Calculated properties

crystal	space group	case	theory	remark	result
beta-N4Si3	No. 176	O-on-N substitution, N site, CN = 3 (Si), d_avg = 1.74 Å, M = 1 μB (q = -2), 0 μB (q = -3), metastable at q = -3	DD-r2SCAN	it has rearranged away from the named sites; one charge is never the lowest (negative U); such values missed their lab check	structural relaxation energy of the q = -2 state from the atomic positions of the q = -3 state 1.20 eV; Huang–Rhys factor for lattice relaxation after the charge-state change -3 → -2, evaluated in charge state -2 22; ħΩ (charge -2, -2/-3 configuration coordinate) 49 meV; structural relaxation energy of the q = -3 state from the atomic positions of the q = -2 state 1.23 eV; Huang–Rhys factor for lattice relaxation after the charge-state change -2 → -3, evaluated in charge state -3 19; ħΩ (charge -3, -2/-3 configuration coordinate) 57 meV
Si	-	Os in an interstitial position, total spin moment of 1 μB in the +1 charge state and 2 μB in the 0 charge state	HSE	such values missed their lab check	structural relaxation energy of the q = +1 state from the atomic positions of the q = 0 state 0.02 eV; Huang–Rhys factor for lattice relaxation after the charge-state change 0 → +1, evaluated in charge state +1 1.0; ħΩ (charge +1, +1/0 configuration coordinate) 22 meV; structural relaxation energy of the q = 0 state from the atomic positions of the q = +1 state 0.02 eV; Huang–Rhys factor for lattice relaxation after the charge-state change +1 → 0, evaluated in charge state 0 1.0; ħΩ (charge 0, +1/0 configuration coordinate) 22 meV
α-quartz O2Si	No. 154	C-on-O substitution, spin-polarized, total moment 1 μB at charge state +1 and 2 μB at charge state 0, not the lowest-energy structure but a metastable one at charge state +1	HSE	one charge is never the lowest (negative U); such values missed their lab check	structural relaxation energy of the q = +1 state from the atomic positions of the q = 0 state 1.08 eV; Huang–Rhys factor for lattice relaxation after the charge-state change 0 → +1, evaluated in charge state +1 24; ħΩ (charge +1, +1/0 configuration coordinate) 36 meV; structural relaxation energy of the q = 0 state from the atomic positions of the q = +1 state 1.26 eV; Huang–Rhys factor for lattice relaxation after the charge-state change +1 → 0, evaluated in charge state 0 25; ħΩ (charge 0, +1/0 configuration coordinate) 41 meV
monoclinic HfO2	No. 14	missing Hf atom, spin-polarized, total moment 0 μB at charge state -2 and 1 μB at charge state -3, not the lowest-energy structure but a metastable one at charge state -2	HSE	one charge is never the lowest (negative U); from an extrapolated curve; such values missed their lab check	structural relaxation energy of the q = -2 state from the atomic positions of the q = -3 state 2.28 eV
4H-SiC	P63mc	interstitial Ti, net spin 3 μB at charge +1 and 2 μB at charge 0	HSE	the spin is unsure; such values missed their lab check	structural relaxation energy of the q = +1 state from the atomic positions of the q = 0 state 0.28 eV; Huang–Rhys factor for lattice relaxation after the charge-state change 0 → +1, evaluated in charge state +1 4.4; ħΩ (charge +1, +1/0 configuration coordinate) 54 meV; structural relaxation energy of the q = 0 state from the atomic positions of the q = +1 state 0.25 eV; Huang–Rhys factor for lattice relaxation after the charge-state change +1 → 0, evaluated in charge state 0 3.9; ħΩ (charge 0, +1/0 configuration coordinate) 51 meV
GaN	-	Mn-on-Ga substitution adjacent to a missing Ga atom, total spin moment of 2 μB in the -1 charge state and 3 μB in the -2 charge state	DD-r2SCAN	the spin is unsure; may be a broken-symmetry spin state; such values missed their lab check	structural relaxation energy of the q = -1 state from the atomic positions of the q = -2 state 0.60 eV; Huang–Rhys factor for lattice relaxation after the charge-state change -2 → -1, evaluated in charge state -1 14; ħΩ (charge -1, -1/-2 configuration coordinate) 37 meV; structural relaxation energy of the q = -2 state from the atomic positions of the q = -1 state 0.66 eV; Huang–Rhys factor for lattice relaxation after the charge-state change -1 → -2, evaluated in charge state -2 15; ħΩ (charge -2, -1/-2 configuration coordinate) 40 meV
monoclinic O2Zr	No. 14	Os-on-Zr substitution, total spin moment of 3 μB in the +1 charge state and 2 μB in the 0 charge state	HISS	such values missed their lab check	structural relaxation energy of the q = +1 state from the atomic positions of the q = 0 state 0.93 eV; Huang–Rhys factor for lattice relaxation after the charge-state change 0 → +1, evaluated in charge state +1 15; ħΩ (charge +1, +1/0 configuration coordinate) 54 meV; structural relaxation energy of the q = 0 state from the atomic positions of the q = +1 state 0.93 eV; Huang–Rhys factor for lattice relaxation after the charge-state change +1 → 0, evaluated in charge state 0 16; ħΩ (charge 0, +1/0 configuration coordinate) 53 meV
sapphire (Al2O3)	-	Ru-on-Al substitution, total spin moment of 1 μB in the 0 charge state and 0 μB in the -1 charge state	HSE	such values missed their lab check	structural relaxation energy of the q = 0 state from the atomic positions of the q = -1 state 1.09 eV; Huang–Rhys factor for lattice relaxation after the charge-state change -1 → 0, evaluated in charge state 0 13; ħΩ (charge 0, 0/-1 configuration coordinate) 75 meV; structural relaxation energy of the q = -1 state from the atomic positions of the q = 0 state 1.07 eV; Huang–Rhys factor for lattice relaxation after the charge-state change 0 → -1, evaluated in charge state -1 13; ħΩ (charge -1, 0/-1 configuration coordinate) 73 meV